In the lab, SrC2 (I4/mmm) shows a formation enthalpy of -18 kcal/mol (298 K). According to PBEsol, SrC2-I has an E_f of 0.09 eV atom⁻¹. According to PET-OMAD-S+D3(BJ) (machine-learned potential), InGa6P3As4 in R3m has an E_f of -0.27 eV atom⁻¹.